Compound, Space group, System, Method, Remark, Result
WSeCl3, #12, "temperature: 300, mass of: Cl, mass: 127.0", "Boltzmann equation in r²SCAN+rVV10, with Cl's mass set to 127", relaxed again to an a axis 11% shorter than its try's, "coherence fraction κC/(κP + κC) at 300 K from r2SCAN BTE calculations with one element's mass modified 3.91 %; four-phonon scattering fraction for heat-carrying modes at 300 K from the Boltzmann transport equation with r2SCAN and an altered atomic mass for one element 13.6 %; phonon MFP at 50% κL accumulation at 300 K from the r2SCAN BTE with the atomic mass of one element modified 18.3 nm; r2SCAN phonon thermal conductivity in the a direction at 300 K from Boltzmann transport theory with one element's mass artificially altered 0.70 W/(m·K); r2SCAN lattice thermal conductivity κ_lat in the b direction at 300 K from the Boltzmann transport equation with one element's mass altered 5.06 W/(m·K); lattice thermal conductivity along the c axis at 300 K (BTE, r2SCAN, one element's mass modified) 0.67 W/(m·K)"
ilmenite-type MgSnO3, R-3, "wavelength: 213, thickness: 1200, diameter: 40, bias: 3, gap: HSE06, bands: semilocal, electron mobility: 85", AMSET (on r²SCAN's bands), with an input set by hand, hole mobility in the photodiode 8.8 cm²/Vs
Sr3Si9B36C, #160, -, TASK, -, calculated offset of the lowest direct gap above the band gap from the TASK meta-GGA 0.25 eV
In2GeTe, #122, -, HSE06 hybrid DFT, -, calculated band-gap energy 0.39 eV